Q: What does HSEsol give for Mg8Cd7Sn16GeP32 (P1)?
A: The density is 4.17 g/cm^3.

Q: What does r2SCAN give for MgRhP (Pnma)?
A: The B_0 is 145 GPa.

Task: estimate the r2SCAN result for Sc2Ti3N3 (P63/mmc).
Answer: shear modulus of elasticity 109 GPa and modulus of elasticity 271 GPa

Q: What does r2SCAN give for the (01-12) surface of NaLa2S3 (P-3m1)?
A: The electron work function is 2.57 eV.